Computed values

According to DFT-r2SCAN, OsO2 (Pa-3) has a mean Bader atomic volume of osmium of 11.3 Å³ and a mean Bader atomic volume of oxygen of 8.8 Å³.
According to r2SCAN+rVV10, trigonal Mg4ZnO4(OH)2 (P-3m1, No. 164) has a mean Bader atomic volume of magnesium of 4.5 Å³, a mean Bader atomic volume of zinc of 8.5 Å³, a mean Bader atomic volume of oxygen of 13.9 Å³ and a mean Bader atomic volume of hydrogen of 2.2 Å³.